[LC-ωPBE-D3(BJ)/SMD//B3LYP-D4] attack of OH⁻(aq) that breaks the Hf–O bond of Hf(OSiH3)2(OH)-OSiH3 (a cluster representing hafnium silicate), 3 additional explicit water molecules, 1 M etchant, hydrolysis (remark: this method missed its lab check; includes the metal's uptake of water; the metal may hold too few waters; forms with a further bridge, which can be much lower, were left out): Gibbs free energy of the reactant complex relative to the separated reactants at 25 °C = -78.3 kJ mol⁻¹, relative Gibbs free energy of the Hf–O cleavage TS at 25 °C (separated reactants = 0) = -21.4 kJ mol⁻¹, product-complex free energy at 25 °C, referenced to the free reactants = -52.2 kJ mol⁻¹
[ωB97M-V//ωB97X-D3(BJ)] the gas-phase protolysis In(CH3)2(OH) + H2O → In(CH3)(OH)2 + CH4: Eckart κ(T) for the highest transition state at T = 100 °C = 4.8, Eckart κ(T) for the highest transition state at T = 200 °C = 2.4, Eckart κ(T) for the highest transition state at T = 300 °C = 1.8, Eckart κ(T) for the highest transition state at T = 400 °C = 1.5
[harmonic transition-state theory on r²SCAN+rVV10//rev-vdW-DF2] the reaction C2H2* → CHC* + H* on Al-terminated Ni2Al3(10-11) (remark: the same calculation in rev-vdW-DF2 missed its lab check on barriers): log10 of the forward rate coefficient in s⁻¹ at 200 °C = -2.5, log10 of the forward rate coefficient in s⁻¹ at 300 °C = 0.3, log10 of the forward rate coefficient in s⁻¹ at 400 °C = 2.2, 300 °C reverse rate constant per site at unit coverages, log10(k/s⁻¹) = 4.4, log10 of the probability of reaction per surface impingement from the gas at 300 °C = 0.0
[r²SCAN+rVV10] Si(100)(2×1) with two Cl atoms per dimer (one on each Si), etch step Cl2(g) → Cl (on the site's neighbour Si) + Cl (on the site's own Si), with the surface's Si-Si parted (the first reaction of Cl2 near the Si-Si back bond of (*O)(*Si)(*SiCl)SiCl; O inserted in one of its back bonds), periodic slab with a lateral area of 1.18 nm²: Δμ⊥ per cell (initial surface → TS, outward positive) = -0.11 e Å, partial atomic charge (Hirshfeld) of the reacting Si in the transition structure = 0.26 e, dipole change Δμ per cell along the outward surface normal (adsorbed-product state minus starting surface) = 0.03 e Å
[RPBE on rescaled r²SCAN geometries] cubic AlPt in P213, cubic, free-standing 3.1 nm thick (110) film, 54 atomic planes, both surfaces truncated at the Al plane 0.65 Å above the next Al/Pt plane (remark: this method missed its lab check on elements' work functions): workfunction ϕ = 4.53 eV
[BEEF-vdW on rescaled rev-vdW-DF2 geometries] P in a subsurface interstitial site below the N-terminated (10-11) face of TaN in the ε phase, 1.2 P atoms/nm², lowest-energy site 2.15–4.3 Å below the surface (remark: the same calculation in rev-vdW-DF2 missed its lab check on pure metals; a host atom moved far off its site): phosphorus absorption energy (gas reference: PH3 minus 3/2 H2, negative for exothermic uptake) = 6.37 eV, relative energy vs. surface P = 8.36 eV
[rev-vdW-DF2] amorphous InGaZnO4 surface with 6.9 OH groups per nm², band of the Al-O stretch of OH bonded to Al and In (one mode per cell) at the reacting site before the step O-AlCl2* + H2O → O-AlCl(OH)* + HCl (earlier: AlCl3 monomer binds at O-H and loses Cl as HCl), lateral cell size 1.2 nm² (remark: not checked against measurements; one small patch, and a learned potential made the glass): IR band intensity per simulation cell (electric field along the surface normal) = 41 km/mol
[DFT (PBEsol)] 1L GeS (SnS-type) with a neutral 180° domain wall, at +2% strain along the armchair axis with the other axis held, started on a row with an upper metal, two walls per 10 cells (remark: not checked against measurements; the wall may be at a saddle, and functionals differ widely): domain wall formation energy (< 0 when stripe domains are lower in energy) = 78.43 meV/Å, maximum-slope wall width between rows = 5.7 Å, peak polar displacement between the walls normalised to that of the uniformly polarised layer = 0.99
[RPBE//rev-vdW-DF2] atomic H adsorbed on Al-terminated γ-TiAl(110) precovered with 17.5 Al per nm², simulation cell of 1.37 nm² in the surface plane (remark: the same calculation in rev-vdW-DF2 missed its lab check on clean surfaces): formation energy w.r.t. H2 gas = 0.03 eV, coverage-induced change in adsorption energy from the clean surface (positive if weaker) = 0.43 eV
[rev-vdW-DF2] reaction HCl* → Cl* + H* on Si-terminated CoSi2(111) precovered with 9.9 Cl per nm², simulation cell of 1.12 nm² in the surface plane (remark: this method missed its lab check on clean surfaces' barriers; the layer has a lower arrangement that the search missed; the surface itself rearranges; counts from the reactant's rearranged layer; may include a further rebuilding of the surface): transition-state energy relative to the gas-phase reactant = 0.86 eV, coverage-induced shift of the transition-state energy from its clean-surface value, both relative to the gas phase = 0.86 eV
[DFT (r2SCAN)] glassy In2O3, O atom (bonded to 4 In; 2.87 Å from the defect) at interstitial H (charge -1; as a hydroxyl; nearest metals In at 2.3 Å, In at 2.7 Å, In at 2.7 Å, In at 2.8 Å and In at 3.1 Å) (remark: not checked against measurements; a learned potential made the glass; it may ionize in a larger cell; metals trap two of the electrons, and in HSE06 such forms are almost never as stable as charge +1; includes a lasting rearrangement of the glass; without the cell's charged background, about 0.2 eV higher per unit of positive charge; with the core hole its sign may differ): O 1s binding energy shift in the initial-state approximation, relative to the O mean in the pristine film = -0.19 eV, initial-state ΔBE(O 1s) vs. the same atom without the defect = -0.09 eV
[rev-vdW-DF2] SiH2Cl2* dissociating to SiHCl2* + H* on Ni/Si-terminated NiSi(111) at 1.9 Me-amd/nm², 1.54 nm² cell, Me-amd: N,N'-dimethylacetamidinate (remark: this method missed its lab check on clean surfaces' barriers; the barrier may be too high, as the path starts above the reactants' lowest state; the layer rearranges into a higher form than its reference, and a lower one may exist; the search may have missed a lower arrangement of the layer; the saddle is mainly another motion than the bond's breaking): transition-state energy relative to the gas-phase reactant = -0.12 eV
[PBE0-D4//rev-vdW-DF2] sublimation 1/3 Ag3(C8H10F3N2)3(s) → AgC8F3H10N2(g) (C8H10F3N2 has SMILES CC(C)(C)c1cc(C(F)(F)F)[n-]n1), ordered representation of a disordered molecular crystal, in space group P21/c, primitive cell containing 4 formula units (remark: the same calculation in rev-vdW-DF2 missed its lab check on differences between like compounds): electronic sublimation energy (no vibrational corrections) = 265.4 kJ mol⁻¹, heat of sublimation at 298 K (approximated as static energy − 2RT) = 260.5 kJ mol⁻¹
[r²SCAN+rVV10 on rescaled r²SCAN geometries] Ni2Si in Pnma, interstitial S, under 1 bar each of H2S and H2, if no compound forms (remark: not checked against measurements; the small cell strains the interstitial, raising its energy): base-10 logarithm of the solid solubility of sulfur at 100 °C in atoms per matrix atom = -64.2, base-10 logarithm of the solid solubility of sulfur at 400 °C in atoms per matrix atom = -36.9, base-10 logarithm of the solid solubility of sulfur at 800 °C in atoms per matrix atom = -24.1
[harmonic transition-state theory on r²SCAN+rVV10//rev-vdW-DF2] the reaction H2O* + I* → HI* + OH* on Si/Ti-terminated Ti5Si3(0001) (remark: the same calculation in rev-vdW-DF2 missed its lab check on barriers; run without spin, with rev-vdW-DF2's change with spin added; the program warned about an electronic state; only an estimate, as no saddle converged): log10 of the site-normalized forward rate constant in s⁻¹ at unit coverages, 200 °C = -2.4, log10 of the site-normalized forward rate constant in s⁻¹ at unit coverages, 300 °C = 0.2, log10 of the site-normalized forward rate constant in s⁻¹ at unit coverages, 400 °C = 2.1, 300 °C reverse rate constant per site at unit coverages, log10(k/s⁻¹) = 6.3
[r²SCAN + T-matrix and Boltzmann transport] beta-Ga2O3, point defect P_i, q = +5, w/o free-carrier scattering, directional avg. (remark: this method missed its lab check on dopants that give free carriers; the defect's scattering is probably a little low; rough, as a distortion around the defect is nearly unstable): phononic thermal conductivity at 300 K with 1 × 10¹⁷ defects per cubic centimeter = 18.6 W/m-K, κL at 300 K with 1 × 10¹⁸ defects/cm³ = 18.1 W/m-K, lattice thermal conductivity κl (300 K, 1e19 defects/cm³) = 15.4 W/m-K, κL at 300 K with 1 × 10²⁰ defects/cm³ = 8.44 W/m-K, phonon thermal conductivity at 300 K and a defect density of 1 × 10²¹ cm⁻³ = 3.18 W/m-K